First-principles data

When Ti4PtZn(110) surface (P4/mmm, tetragonal) (film thickness 8.8 Å) is calculated with HSE06, the computed band-gap energy is 0.00 eV.
We ran PBEsol on Pd2Ni3(10-11) surface (R-3m, rhombohedral) (film thickness 4.5 Å) and found that its computed band-gap energy is 0.00 eV.
When the (11-20) surface of KCrS2 (P-3m1) (5.4 Å film) is calculated with HSE06, the computed band-gap energy is 1.10 eV.
We ran PBEsol+SOC on a film with its surfaces parallel to the (100) planes of BaYb2NiO5 (~7 Å thick, outermost Ni replaced by Mn) (remark: doubtful; 4f levels left out) and found that its computed band-gap energy is 0.00 eV.
We ran r2SCAN on Ti2Nb2Mo5 (Immm, orthorhombic) and found that its computed band-gap energy is 0.00 eV.
When Hf2NiGe2(010) surface (C2/m, monoclinic) (film thickness 7.8 Å) is calculated with HSE06, the computed band-gap energy is 0.00 eV.
We ran HSE06 on TaVCo (P4/nbm, tetragonal) and found that its computed band-gap energy is 0.00 eV.
We ran HISS on a film with its surfaces parallel to the (010) planes of ordered Mg0.2Cd0.8Se (parent-cubic {110} orientation, thickness of about 9 Å, with replacement of the outermost selenium by sulfur) and found that its computed band-gap energy is 3.00 eV.
We ran HSE06 on the (001) surface of VP4 (C2/c) (5.4 Å film) and found that its computed band-gap energy is 0.00 eV.
We ran GW (G₀W₀@HSE06) on YRhTe (F-43m, cubic) and found that its computed band-gap energy is 0.82 eV.
When ScHfIrCu(110) surface (F-43m, cubic) (film thickness 6.8 Å) is calculated with r²SCAN+D3(BJ), the computed band-gap energy is 0.00 eV.
We ran PBEsol on Rh4CoGa5(110) surface (P4/mmm, tetragonal) (film thickness 6.3 Å) and found that its computed band-gap energy is 0.00 eV.
When a nanosheet of Sc2Sb2STe5 is calculated with PBEsol, the computed band-gap energy is 0.82 eV.
We ran PBEsol on MgPtPd4(010) surface (Cmmm, orthorhombic) (film thickness 17.4 Å) and found that its computed band-gap energy is 0.00 eV.
When Ga3N2P(10-10) surface (P31m, trigonal) (film thickness 10.2 Å) is calculated with PBEsol, the computed band-gap energy is 1.24 eV.
We ran LDA on SnGeO3 (Cmcm, orthorhombic) and found that its computed band-gap energy is 0.98 eV.
When the (111) surface of Ti3In (Pm-3m) (7.1 Å film) is calculated with HSE03, the computed band-gap energy is 0.00 eV.
When the (110) surface of BaCa3Ge2 (Pmc21) (4.3 Å film) is calculated with optPBE-vdW, the computed band-gap energy is 0.00 eV.
We ran PBEsol on IrNiCuAl(110) surface (F-43m, cubic) (film thickness 4.1 Å) and found that its computed band-gap energy is 0.00 eV.
When the (010) surface of Mg6InBi5 (P-1) (6.5 Å film) is calculated with HSE06, the computed band-gap energy is 0.00 eV.
When K3F2Br(100) surface (Immm, orthorhombic) (film thickness 12.8 Å) is calculated with HSE12, the computed band-gap energy is 5.11 eV.
We ran HSE06 on Ni2B (Pnma) and found that its computed band-gap energy is 0.00 eV. As measured, Ni2B (I4/mcm) has a band gap of 0 eV (metallic, no gap).
We ran HSE06 on MoCu5(110) surface (P4/mmm, tetragonal) (film thickness 3.6 Å) and found that its computed band-gap energy is 0.00 eV.
We ran HSE06 on Mg2TiAu3 (P4/mmm, tetragonal) and found that its computed band-gap energy is 0.00 eV.